Calculated properties

Formula	Symmetry	System	Functional	Remark	Result
CuTiPSe5	P-1, triclinic	Br-for-Se substitution (Br_Se), site 2i at 0.06 0.23 0.53	r2SCAN+rVV10 with HSE06 band edges	-	unpaired electrons (charge +1) 0.00; unpaired electrons (charge 0) 1
Ba2TmNbO6	Fm-3m, cubic	O vacancy (V_O)	r2SCAN with HSE06 band edges	further charges may be stable	unpaired electrons (charge +2) 0.00; unpaired electrons (charge +1) 1; unpaired electrons (charge 0) 0.00
cubic Y2O3	-	interstitial B (B_i)	r2SCAN with HSE06 band edges	further charges may be stable	unpaired electrons (charge +3) 0.00; unpaired electrons (charge +1) 0.00; unpaired electrons (charge 0) 1; unpaired electrons (charge -1) 0.00
ZnS	P3m1, trigonal	Cu-for-Zn substitution (Cu_Zn), site 1b at 1/3 2/3 0.75	r2SCAN with HSE06 band edges	further charges may be stable	unpaired electrons (charge 0) 1; unpaired electrons (charge -1) 0.00